Calculated properties

DFT-PBE predicts that rhombohedral CdZnSnGeO<sub>6</sub> (space group R3, No. 146) (remark: doubtful: the cell and its end members may not have kept one structure) has an energy of mixing from CdZnSn2O6 and CdZnGe2O6 in the R3 structure of 1.829 meV/atom.
SCAN gives rhombohedral Cd<sub>2</sub>Zn<sub>2</sub>SnGe<sub>3</sub>O<sub>12</sub> (space group R3, No. 146) (remark: doubtful: it includes the strain energy of another functional's geometry) an energy of mixing from CdZnSn2O6 and CdZnGe2O6 in the R3 structure of 11.57 meV/atom.